First-principles data

VSi2 (P6_222, hexagonal), γ-line for a rigid shift of 1/3[11-20] on the (0001) plane, d = 2.11 Å between the atomic planes on either side of the cut
functional: PBEsol on r2SCAN geometries
remark: not checked against measurements
unstable stacking fault energy (relaxed only along the normal): 2197 mJ/m²

initially bare Si(100), with buckled dimers (p(2×2)), after adsorbing 10.2 Br per nm², 1.18 nm² cell
functional: HSE06//r2SCAN+rVV10
remark: a rebuilt layer, which a real surface needn't reach; r2SCAN+rVV10 missed its lab check on level shifts
shift of the vacuum level from the unmodified surface (against the potential deep in the slab): 0.62 eV

CH2⁻(g) → CH⁻(g) + H(g)
functional: ωB97M-V//ωB97X-D3(BJ)
remark: not checked against measurements
dissociation energy at 0 K: 3.71 eV

amorphous SiO2 with 4.1 OH/nm², reaction O-H* + WF6 → O-WF5* + HF at a full inhibitor layer of (dimethylamino)trimethylsilane (bound by SiMe3(NMe2) + H* → SiC3H9* + C2H7N; 2.8 per nm²), less one molecule per cell,, lateral cell area: 1.45 nm²
functional: ωB97M-V//r2SCAN+rVV10
remark: not checked against measurements; one patch of a glass that a learned potential made; the slab has a lower form
transition-state energy (relative to the separated reactants): 0.67 eV
activation barrier (from the adsorbed state): 1.07 eV
shift of the transition-state energy by the inhibitor (inhibited less uninhibited surface, each at its best site): 0.58 eV
reaction energy (from the separated reactants to the adsorbed products): 0.10 eV
reaction energy (from the separated reactants to the separated products): 0.09 eV

isolated slab with 3 metal-atom layers built from bulk ferroelectric Pca21 Hf0.5Zr0.5O2 in the (001) orientation, P along c, Hf and Zr ordered on alternate planes, F⁻ adsorption on the positive side and F-for-O substitution on the negative side, 1 of each per 26 Å²
functional: r2SCAN on r2SCAN+rVV10 geometries
remark: not checked against measurements
surface energy (mean of both faces, relative to the crystal and free HF and H2O at 0 K): 1.05 J/m2
energy relative to the bulk monoclinic (P21/c) phase and free HF and H2O at 0 K: 631.6 meV per cation
energy of the crystal that it was cut from relative to the bulk monoclinic (P21/c) phase: 55.3 meV per cation
energy change from the bare film (per pair of charges put on the faces, taking up HF and giving off H2O, negative if favorable): -4.133 eV
vacuum level at the polarization's positive face minus that at its negative face: -1.34 eV

fcc Rh(111) / one sheet of graphene / fcc Rh(111) junction, listed from the bottom up, matched at 13:16:13 surface cells, strained by up to 0.8%, each crystal's close-packed rows turned from the last one's by 14° then 14°, the two leads aligned, taking the sheet's zigzag rows
functional: PBEsol + Landauer transport
remark: the same calculation in r2SCAN missed its lab check on sharp joins of pure metals; an idealized interface; a layer is distorted or partly rebuilt
specific resistance: 1.44 fΩ m²
mean electron reflection probability: 75.9 %
Landauer conductance per area: 0.5276 ×10¹⁵ S/m²

ZnO (space group P63mc) doped with 2.6×10²¹ cm⁻³ Y (6.25% of the Zn sublattice), neutral dopants in a periodic supercell, undoped r2SCAN lattice parameters, without SOC
functional: HSE06 on r2SCAN geometries
remark: not checked against measurements
number of free electrons per dopant: 1
calculated band gap of the undoped host: 2.514 eV

Al3Zr3C5 (P6_3/mmc, hexagonal), crystal structure from r2SCAN
functional: r2SCAN + Boltzmann transport with a constant mean free path
remark: this method missed its lab check; so anisotropic that a polycrystal's value can lie far from the mean; numerically unsure, as it hardly conducts in one direction
ordinary weak-field Hall coefficient at 295 K (negative if electron-like) (field along a): -4.73 ×10⁻¹⁰ m³/C
ordinary weak-field Hall coefficient at 295 K (negative if electron-like) (field along c): -6.34 ×10⁻¹⁰ m³/C
ordinary weak-field Hall coefficient at 295 K (negative if electron-like) (averaged over directions): -5.26 ×10⁻¹⁰ m³/C

Hf2=O• dangling bond near the a-HfO2/1L MoS2 interface, 1.2 Å into the amorphous HfO2 from interface 1, Fermi level at the VBM of monolayer MoS2, against H2 molecules
functional: r2SCAN+rVV10
remark: one site in one model; not checked against measurements
formation energy from the H-passivated site (charge 0): 2.66 eV
formation energy from the H-passivated site (charge -1): 2.80 eV

Hf0.5Zr0.5O2 (polar orthorhombic Pca2₁) doped with Sc on 6.25% of the cation sublattice and charge-balanced by vacancies on 1.56% of O sites, (001)-oriented film at -3% biaxial strain, single Hf15Zr15Sc2O63 special quasirandom structure
functional: r2SCAN+rVV10
remark: not checked against measurements
mean static permittivity (at fixed strain): 21.0
static permittivity normal to the film (at fixed strain): 24.0
mean optical permittivity: 4.87
static permittivity along the long axis a (at fixed strain): 18.1
static permittivity along b (at fixed strain): 21.1
static permittivity along the polar axis c (at fixed strain): 24.0

Dy2O3 (Ia-3), interstitial Li
functional: DD-RSH-CAM
remark: this charge state isn't settled
distance from the Li atom to its nearest neighbour, O (charge -1): 1.80 Å

gas-phase dissociative electron attachment e⁻ + YCl2(OMe) → YCl(OMe)⁻ + Cl
functional: PBE0-D3(BJ)//ωB97X-D3(BJ)
remark: not checked against measurements
thermochemical threshold energy at 0 K: 4.22 eV

Ru(hcp)(0001) / a-TaN, about 15 Å, melt-quenched / Ru(hcp)(0001), lowest-E of 3 small models, layers in order from the bottom up, parallel close-packed rows
functional: DFT (r2SCAN)
remark: a learned potential made the glass
mean Bader charge of the interlayer's N atoms: -1.66 e
mean Bader charge of the interlayer's Ta atoms: 1.74 e

Si2N2O (Cmc21), Al on Si's site next to interstitial H, charge +1, spin 1/2, about C1 symmetry, nucleus: Si with 1 O at 1.61 Å and 3 N at 1.70 to 1.77 Å, 1.77 Å from the atom with the most spin
functional: PBEsol on HSE06 geometries
net spin on the atom (in its Voronoi cell): 0.000 electrons

the reaction CHCHO* → HCO* + CH* on Mo(321)
functional: harmonic transition-state theory on rev-vdW-DF2
remark: this method missed its lab check on barriers
log10 of the forward rate constant in s⁻¹ (200 °C): 4.1
log10 of the forward rate constant in s⁻¹ (300 °C): 5.7
log10 of the forward rate constant in s⁻¹ (400 °C): 6.8
log10 of the backward rate constant in s⁻¹ (300 °C, per site at unit coverages): 3.7

amorphous InZnO_x (In/Zn = 2/1), In atom (bonded to 6 O; 3.25 Å from the defect) at an O vacancy (charge +2; the missing O was bonded to 3 In; nearest metals In at 2.2 Å, In at 2.2 Å, In at 2.8 Å, In at 3.3 Å and In at 3.6 Å)
functional: HSE06 on r2SCAN geometries
remark: such values missed their lab check, which had only other elements; a learned potential made the glass; includes a lasting rearrangement of the glass
quadrupole coupling C_Q of ¹¹⁵In: -243 MHz

(001)-oriented anatase TiO2 after surface hydroxylation (4.7 × 10¹⁴ terminal OH groups/cm²), Mo atom (in ClMoO2; bonded to 2 O and Cl, and to 2 O of the surface) of the adsorbed product of the step O-H* + MoO2Cl2 → O-MoO2Cl* + HCl, at a coverage of 0.78/nm²
functional: PBEsol ΔSCF on r2SCAN+rVV10 geometries
remark: its lab check passed, but had no case like this; the real surface's full reconstruction is left out; its calibration, in a metal, may not carry over; the product may have lower forms; less sure, as electrons probably drifted into a level that the hole pulls down; functionals disagree widely; less sure for a transition metal in a compound
core-level Mo 3d5/2 binding energy (from the vacuum level of the adsorbate-free surface, calibrated to one measured line): 237.63 eV

gas-phase reaction SiF3(NHtBu) → SiF3 + NHtBu
functional: a collision-limit estimate on ωB97M-V//PBE0-D3(BJ)
remark: not checked against measurements
log10 of an upper bound on the high-pressure rate constant in s⁻¹ (200 °C): -33.5
log10 of an upper bound on the high-pressure rate constant in s⁻¹ (300 °C): -24.2
log10 of an upper bound on the high-pressure rate constant in s⁻¹ (400 °C): -17.7

β-Si3N4 (P63/m), Zn on Si's site, charge -2, no free-carrier scattering, 1e20 defects/cm³, 300 K, relaxation-time approximation
functional: HSE06 (partly with r2SCAN force constants) + T-matrix and Boltzmann transport
remark: the same calculation in r2SCAN missed its lab check on dopants that give free carriers; the defect's scattering is probably a little low; may not be converged in the phonon mesh; this method makes the pure crystal's conductivity far too high
phonon frequency (below which 50% of the heat is carried): 2.6 THz
phonon mean free path (below which 50% of the heat is carried): 550 nm

bare TiN(100) slab, reaction [C2H3O2]* + Ru(dmbd)(CO)3 → [C2H3O2]Ru(dmbd)(CO)2* + CO (Ru(dmbd)(CO)3 = tricarbonyl(2,3-dimethylbutadiene)ruthenium) at a full inhibitor layer of acetic acid (bound by AcOH → C2H3O2* + ½ H2; 5.6 per nm²), lateral cell area: 1.78 nm²
functional: optB88-vdW//r2SCAN+rVV10
remark: not checked against measurements; from a constrained structure, not a true saddle; its electronic state is in doubt
activation barrier (from the adsorbed state): 4.25 eV

gas-phase ion-pair formation e⁻ + InMe2(OH2) → InMe2⁻ + H2O⁺ + e⁻
functional: ωB97M-V//ωB97X-D3(BJ)
remark: not checked against measurements
thermochemical threshold energy at 0 K: 11.55 eV

Zn2SnO4 (P4122), P on Zn's site, on the 4c site with 4 O neighbours at a mean 1.99 Å
functional: DD-RSH-CAM
remark: this charge state isn't settled
distance from the P atom to its nearest neighbour, O (charge +3): 1.54 Å
displacement of the P atom from the lattice site (charge +3): 0.03 Å

fluorinated monoclinic HfO2(001), with 7.6 bridging F per nm², surface Hf atom (bonded to 5 O and 2 F; 1.4 Å below the surface's top heavy atom; one of 4 alike)
functional: r2SCAN ΔSCF on r2SCAN+rVV10 geometries
remark: its lab check passed, but had no case like this; one of several forms of this termination; the surface is metastable, as it has a lower form; its calibration, in a metal, may not carry over; less sure for a transition metal in a compound
core-level Hf 4f7/2 binding energy (from the vacuum level, calibrated to one measured line): 22.87 eV

gaseous Ir(CO)3(NO)⁺, doublet, cation of: tricarbonyl(nitrosyl)iridium
functional: ωB97X-D3(BJ)
zero-point energy: 0.875 eV

abstraction reaction IrCl3 + CH3 → IrCl2 + CH3Cl in the gas phase
functional: ωB97M-V//ωB97X-D3(BJ)
Eckart tunneling factor at the highest transition state (100 °C): 1.1
Eckart tunneling factor at the highest transition state (200 °C): 1
Eckart tunneling factor at the highest transition state (300 °C): 1
Eckart tunneling factor at the highest transition state (400 °C): 1

Ni(100) surface carrying 1.0 adsorbed sulfur atoms per nm², with no termination before adsorption, reaction 1/2 S2(g) → S(surface), lateral cell area of 0.96 nm²
functional: RPBE//r2SCAN+rVV10
remark: r2SCAN+rVV10 missed its lab check
mean reaction energy (from zero up to this coverage): -3.05 eV

second intermediate in the aqueous oxidation of the Ge-Si bond of Ge(SiH3)(OH)2-SiH3 (a cluster model of SiGe) by HO2⁻, 1 further explicit water, etchant at 1 mol/L, multistep oxidation; at this point: with the bond broken and nothing in its place
functional: B3LYP-D4/C-PCM
Ge-Si distance (bond to the leaving group): 5.857 Å

2H-WS2 (P63/mmc) doped on the S site to Cl/(Cl + S) = 6.25% (2.3×10²¹ cm⁻³), periodically doped bulk layered solid, neutral dopants, cell held at the pristine r2SCAN+rVV10 size and shape, no spin-orbit interaction
functional: HSE06 on r2SCAN+rVV10 geometries
remark: not checked against measurements
calculated band gap of the undoped host: 1.576 eV

atomic I adsorbed on Si-terminated PtSi(011) (axes b < a < c)
functional: detailed balance with unit sticking on optB88-vdW//rev-vdW-DF2
remark: the same calculation in rev-vdW-DF2 missed its lab check on binding energies
log10 of the desorption rate constant in s⁻¹ (200 °C): -14.6
log10 of the desorption rate constant in s⁻¹ (300 °C): -9.6
log10 of the desorption rate constant in s⁻¹ (400 °C): -6.1

orthorhombic Hf0.5Zr0.5O2 slab between the (111) surfaces of two TiN electrodes, with a further 5.6 O atoms per square nanometre, Zr atom (bonded to 8 O at 2.01 to 2.54 Å; 2.7 Å into the orthorhombic Hf0.5Zr0.5O2 from the electrode's outer plane that the polarization points away from) in a stack
functional: r2SCAN ΔSCF
remark: atoms' shifts narrowly missed their lab check; one small model of the interface; the oxide has a head-to-head domain wall; a final state screened by an electron from the metal, up to 1 eV under the poorly screened one; the oxide's binding energies are probably too high
difference of the Zr 3d binding energy from that of gaseous ZrF4 (the solid's counted from the Fermi level, and the gas's from the vacuum level): -9.48 eV

splitting of adsorbed Ta(NH)I2 into adsorbed TaNI2 and one hydrogen adatom on the nitrogen-terminated (10-11) plane of epsilon-phase TaN
functional: RPBE//rev-vdW-DF2
remark: this method puts whole depositions too far uphill
reaction energy (each species adsorbed separately): -0.59 eV

gaseous In(C5Me5)Me, name: methyl(pentamethylcyclopentadienyl)indium
functional: ωB97M-V//ωB97X-D3(BJ)
remark: not checked against measurements
vertical ionization energy: 6.05 eV
adiabatic ionization energy: 5.37 eV
vertical electron affinity: 0.96 eV